Computed values

| Crystal | Case | Functional | Remark | Result |
|---|---|---|---|---|
| amorphous ZnSnO3 | reaction Zn-O + HCl → Zn-Cl + H-O of one molecule with one Zn-O bond, at one 2.01 Å bond picked for a low transition state, with the attacked Zn bonded to 4 O, and the leaving O to 2 Sn and 1 Zn at angles of 98° and 132° to the bond | r2SCAN+rVV10 | a learned potential made the glass; other bonds change too; the molecule falls apart with no barrier; includes a lasting rearrangement of the glass | ZPVE contribution to the reaction energy ΔEr (w.r.t. the gas-phase reactant and guest-free glass) 0.16 eV |
| O_i point defect near the interface of a-Al2O3 on a-In3GaZn2O8 | 2.7 Å into the amorphous In3GaZn2O8 from interface 1, bonded to 1 In + 1 O + 1 Zn at charge +1, bonded to 2 Ga + 1 In at charge -2 | r2SCAN | one site in one model; a metastable level in HSE06; the glass itself may hold the carrier; the defect moves or rebonds away from this site; not converged with the cell's size; the same calculation in HSE06 missed its lab check | thermodynamic transition level ε(0/-1) relative to the valence band maximum of amorphous In3GaZn2O8 1.03 eV |
| wet-etch step in which HF in water breaks the Sc-N bond of the ScN cluster model ScF2(H2O)-NHSc(OH)2(H2O) | 3 additional explicit H₂O, etchant at 1 mol L⁻¹, path starting with binding of the new group at the metal center | ωB97M-V/SMD//B3LYP-D4 | this method missed its lab check; the metal has fewer neighbors than in many solids, so may react far more easily than its film; the metal may hold too few waters; ωB97M-V's barriers on metals are below measured ones; forms with a further bridge, which can be much lower, were left out | electronic part (gas phase) of the Gibbs activation barrier at 25 °C 67.7 kJ/mol; continuum solvation contribution to the Gibbs energy of activation at 25 °C -16.7 kJ/mol; zero-point energy contribution to the Gibbs free energy of activation at 25 °C -1.5 kJ/mol; thermal enthalpy contribution to ΔG‡ at 25 °C -4.9 kJ/mol; −TΔS‡ at 25 °C 9.8 kJ/mol |
| surface reaction HCOOH* → HCO* + OH* on Ir(211) precovered with 1.6 (Cp)/nm² | supercell area of 1.82 nm² | rev-vdW-DF2 | this method missed its lab check on clean surfaces' barriers; the clean surface's cell may differ in width | transition-state energy relative to that on the clean surface, both referenced to the gas phase -0.01 eV |
| isolated Mn adatom at a close-packed step edge of Rh(100) | - | transition-state theory on RPBE with PBEsol's prefactor | the same calculation in r2SCAN+rVV10 missed its lab check on barriers | Γ_edge per path for hops along the step foot at 25 °C 140000 s⁻¹; Γ_edge per path for hops along the step foot at 100 °C 4.5e+06 s⁻¹; Γ_edge per path for hops along the step foot at 250 °C 2.3e+08 s⁻¹; Γ_edge per path for hops along the step foot at 400 °C 2.1e+09 s⁻¹ |
| monoclinic P21/c ZrO2 with 3.12% cation-site Zn doping and 1.56% of O sites vacant for charge compensation | epitaxially strained to the (111) plane of the polar phase at +2% biaxial strain, in its own lowest-energy orientation, single Zr31ZnO63 SQS | r2SCAN+rVV10 | - | mean bond length at Zn sites 2.125 Å |
| GaN | substitutional Sc on the Ga site paired with substitutional B on the Ga site, charge state 0, Cs symmetry | HSE06 at r2SCAN's lattice | - | mean B–N distance (defect B to 3 N neighbours) 1.635 Å |
| Pt(111) clean surface | reaction AlCl3 → AlCl2* + Cl* (dissociative adsorption), 1.07 nm² supercell | r2SCAN+rVV10 | this method missed its lab check on barriers; its electronic state is in doubt | Ea from the adsorbed state 0.36 eV; ETS relative to separated reactants -1.76 eV; backward reaction barrier 0.17 eV |